{"formula": "InCrCl6", "sg": "C2", "xc": "DFT-HSE06", "computed direct gap E_g^dir [eV]": 4.30}
{"formula": "tetragonal YSi2", "xc": "DFT-r2SCAN", "ρ_calc [g/cc]": 4.19, "E_compound − E_competing phases [meV atom⁻¹]": 80, "E_coh per atom [eV/atom]": 5.05, "D(E_F) [per eV per atom]": 0.41, "experiment": "density = 4.39 g/cm³ (tetragonal, theoretical density)"}
{"formula": "orthorhombic Ti2FeRu3Rh2B2", "sg": "Pbam, orthorhombic", "xc": "DFT-r2SCAN", "ρ_calc [g/cc]": 9.12, "E_compound − E_competing phases [meV atom⁻¹]": -5, "E_coh per atom [eV/atom]": 6.24, "D(E_F) [per eV per atom]": 0.37}
{"formula": "Sc4ZrO", "sg": "C2/c", "xc": "DFT-r2SCAN", "V/N [Å^3/atom]": 20}
{"formula": "Co6Si2B", "sg": "Imm2", "xc": "DFT-r2SCAN", "ρ_calc [g/cc]": 7.74, "E_coh per atom [eV/atom]": 5.12, "D(E_F) [per eV per atom]": 0.523}
{"formula": "Na5P3O10", "sg": "C2/c", "xc": "DFT-r2SCAN", "shear modulus G [GPa]": 24, "Young modulus [GPa]": 61}
{"formula": "K2Mo3O10", "sg": "C2/c", "xc": "DFT-r2SCAN", "separation between the self-trapped electron level and the bottom of the conduction band [eV]": 1.76, "self-trapping energy E_ST for electrons [eV]": 0.80, "self-trapping energy E_ST of an electron polaron on a metal or metalloid atom [eV]": 0.80}
{"formula": "MoO(PO4)", "sg": "P4/n", "xc": "r2SCAN+U", "remark": "the magnetic order is undecided", "highest magnetic moment on any atom [μ_B]": 0.43, "magnetization [T]": 0.14, "magnetic energy difference ΔE = E_other − E_FM (lowest-energy other order) [meV per magnetic atom]": 0.0}